{"formula": "Mn at the Ta-terminated Cu(111)/B1-TaN(111) coincidence interface", "case": "one impurity atom per 0.72 nm², near-coincidence match of 13:9 surface cells, in-plane rotation 13.9°, misfit accommodated by straining TaN -2.3% and -2.3%", "xc": "RPBE", "remark": "not checked against measurements; an idealized interface, with no sites tried inside the TaN; the partner has distorted", "segregation energy at the preferred site with respect to the substitutional position in bulk Cu (negative = exothermic) [eV]": -0.11}
{"formula": "P at the Σ13 (431)[1̄11] STGB in fcc Cu", "case": "areal solute density 1/0.98 nm⁻²", "xc": "PBEsol", "remark": "the same calculation in r2SCAN missed its lab check", "segregation energy at the preferred site with respect to the substitutional position in bulk Cu (negative = exothermic) [eV]": -0.83}